Formula	System	Functional	Remark	¹⁷O C_Q [MHz]
a-InGaZnO4 (cooling rate 270 K/ps)	O atom (bonded to 2 Ga and 1 Zn; 2.59 Å from the defect) at interstitial H (charge +1; as a hydroxyl; nearest metals Ga at 2.6 Å, Zn at 2.7 Å, In at 2.7 Å, In at 3.0 Å and In at 3.0 Å)	HSE06 on r²SCAN geometries	such values missed their lab check; a learned potential made the glass; includes a lasting rearrangement of the glass	5.14